Simulation summary

At the HSE06 hybrid DFT level, FeScF6 (R-3) (remark: doubtful) shows a formation enthalpy of -3.45 eV per atom.

According to rev-vdW-DF2, Nb4W (I4/m) has a cell volume per atom of 17.4 Å^3/atom.

According to HSE06 hybrid DFT, Ra2LaRuO6 (Fm-3m) (remark: not the ground state; without LO-TO splitting) has a maximum zone-center phonon frequency (no LO-TO splitting) of 759 cm^-1.

According to optB88-vdW, Ti2RuAl5 (Cmmm) has a cell volume per atom of 15.2 Å^3/atom.

According to r2SCAN meta-GGA, AcScWO6 (P312) (remark: without LO-TO splitting) has a maximum zone-center phonon frequency (no LO-TO splitting) of 799 cm^-1.

According to r²SCAN+D3(BJ)-ATM, YGaAl2N4 (Pmm2) (+1.2% uniaxial strain along [010]) has a cell volume per atom of 12.2 Å^3/atom.

At the r2SCAN meta-GGA level, CaO2 (Pna2_1) ((001) in-plane biaxial strain of -1%) shows a first-shell Ca bond distance (max.) of 2.455 Å and an εzz (z normal to the (001) plane) of 0.950 %.

According to r2SCAN meta-GGA, half-Heusler YPtSb (-2.25% [111] uniaxial strain, lateral dimensions fixed) has a nearest-neighbor distance averaged over all atoms of 2.796 Å, a shortest Y–neighbor distance in the first coordination shell of 2.809 Å and a first-shell Y bond distance (max.) of 2.837 Å.

According to HSE12s, SrCaBiI (R3m) has a calculated Eg^dir of 1.594 eV.

At the DFT (PBEsol) level, KLiZnTe2 (P3m1) shows a formation enthalpy of -0.79 eV per atom.

At the r²SCAN+D3(BJ) level, Zn5S2Te3 (R3m) shows a cell volume per atom of 24.4 Å^3/atom.

According to MS2, YZrB4 (Immm) (remark: doubtful: it includes the strain energy of another functional's geometry) has a formation enthalpy of -0.80 eV per atom.

At the r2SCAN meta-GGA level, Cu2TlGaSe4 (I-42m) shows a formation enthalpy of -0.43 eV per atom.

At the DFT-LDA level, YInO3 (Cm) shows a conduction-band effective mass of 0.32 m_e.

At the DFT (PBEsol) level, HfTi2SiC4 (P3m1) shows a wavenumber of the lowest-lying optical phonon at the Brillouin zone centre (negative if imaginary) of 72.45 cm^-1.

According to GW (G0W0 from r²SCAN), ScZn3InO6 (R3m) (under an applied pressure of 8 GPa) has a calculated bandgap of 3.28 eV.